DFT results

MoTi2Si6 in C222 by DFT (PBEsol) -> ΔEf -0.66 eV per atom
2H delafossite copper gallium oxide by DFT (PBEsol) -> ΔEf -1.41 eV per atom
Sn2Ge2S7Se in P3m1 by r²SCAN+D3(BJ) (remark: doubtful: it includes the strain energy of another functional's geometry) -> ΔEf -0.42 eV per atom
FeMgB4 in P6/mmm by SevenNet-l3i5 (machine-learned potential) -> ΔEf -0.21 eV per atom
Na2Zn2AsSb in P4mm by rVV10 (remark: doubtful: it includes the strain energy of another functional's geometry) -> ΔEf -0.32 eV per atom
TiCu2MgO4 in C2/m by MACE-MPA-0 (machine-learned potential) -> ΔEf -2.12 eV per atom
Ga2TeSe in R-3m by PET-OMat-S (machine-learned potential) -> ΔEf -0.25 eV per atom
Ti3ScN4 in Cmmm by PET-OMat-S (machine-learned potential) -> ΔEf -1.83 eV per atom